compound & space group & theory & result \\
\hline
Co$_2$Ir$_3$ & R-3m & r²SCAN & log moment slope with log volume 1.16; hydrostatic bulk modulus 297 GPa \\
ZrPt$_6$Cd & P4/mmm & r²SCAN & volume 16 Å³/atom \\
Y$_5$CS$_4$ & I4/mmm & r²SCAN & states at the Fermi level per eV per atom of its element (Y 4d) 0.53; states at the Fermi level per eV per atom of its element (C 2p) 0.10; states at the Fermi level per eV per atom of its element (S 3p) 0.062 \\
Na$_2$LaCeSe$_4$ & P2/m & r²SCAN+rVV10 shifted to the HSE06 gap & refractive index at long wavelengths 2.17; electronic permittivity 4.72; refractive index at 589 nm 2.25; birefringence at long wavelengths 0.108; birefringence at 589 nm 0.126; Abbe number 20 \\